hydroxyl-terminated wurtzite ZnO(0001) with bridging OH at a surface density of 5.6 nm⁻², surface Zn atom (bonded to 3 O, and to Cl of the adsorbate; 1.4 Å below the adsorbate-free surface's top heavy atom; Zn-O 1.95 to 1.97 Å, Zn-adsorbate Cl 2.44 Å) beside intact adsorbed HfCl4, coverage = 0.92/nm2 by HSE06 ΔSCF on r2SCAN+rVV10 geometries (remark: its lab check passed, but had no case like this; the slab has an unscreened polarization field; the slab's own field lowers the top's lines by roughly 0.2 eV against the substrate's; a bond of the surface opens) -> Zn 2p3/2 core-level shift with respect to the substrate line 0.84 eV